Formula  Symmetry  Functional  Result  measured
ordered Mg0.8Zn0.2S  I4/m  MACE-MPA-0 (machine-learned potential)  elastic stiffness constant C44 50.81 GPa; Poisson's ratio (Hill) 0.238; aggregate compressional wave velocity VP 6.631 km/s; transverse wave speed cT in a polycrystalline solid 3.887 km/s; elastic-constant Debye temperature TD 494.1 K  -
Hf2O6PbSr  P4/mmm  SevenNet-l3i5 (machine-learned potential)  elastic stiffness constant C44 69.92 GPa; Poisson's ratio (Hill) 0.274; aggregate compressional wave velocity VP 5.686 km/s; transverse wave speed cT in a polycrystalline solid 3.173 km/s; elastic-constant Debye temperature TD 433.5 K  -
Ge2NiPd2Pt  P-4m2  MACE-MPA-0 (machine-learned potential)  elastic stiffness constant C44 28.13 GPa; Poisson's ratio (Hill) 0.404; aggregate compressional wave velocity VP 4.304 km/s; transverse wave speed cT in a polycrystalline solid 1.727 km/s; elastic-constant Debye temperature TD 236.0 K  -
Al  Fm-3m  DFT (PBE)  elastic stiffness constant C44 35.16 GPa; Poisson's ratio (Hill) 0.321; aggregate compressional wave velocity VP 6.646 km/s; transverse wave speed cT in a polycrystalline solid 3.410 km/s; elastic-constant Debye temperature TD 446.7 K  C44 = 28.5 GPa (fcc), Poisson's ratio = 0.34 (bulk), longitudinal speed of sound = 6.4 km/s (298 K), transverse speed of sound = 3.1 km/s (273 K), Debye temperature = 428 K (fcc)
Rb4Au6S5  P31m  PET-OMat-S (machine-learned potential)  elastic stiffness constant C44 6.20 GPa; Poisson's ratio (Hill) 0.346; aggregate compressional wave velocity VP 1.580 km/s; transverse wave speed cT in a polycrystalline solid 0.766 km/s; elastic-constant Debye temperature TD 79.97 K  -
ordered Ge0.2Si0.8C  I-4  SevenNet-l3i5 (machine-learned potential)  elastic stiffness constant C44 178.5 GPa; Poisson's ratio (Hill) 0.235; Vickers hardness (empirical model) 19.04 GPa; aggregate compressional wave velocity VP 9.857 km/s; transverse wave speed cT in a polycrystalline solid 5.801 km/s; elastic-constant Debye temperature TD 864.3 K  -
Al3CoIrNi  P4mm  PET-OMat-S (machine-learned potential)  elastic stiffness constant C44 121.6 GPa; Poisson's ratio (Hill) 0.281; aggregate compressional wave velocity VP 5.958 km/s; transverse wave speed cT in a polycrystalline solid 3.285 km/s; elastic-constant Debye temperature TD 469.7 K  -
Li2NbO6Ta  P4/m  PET-OMat-S (machine-learned potential)  elastic stiffness constant C44 63.35 GPa  -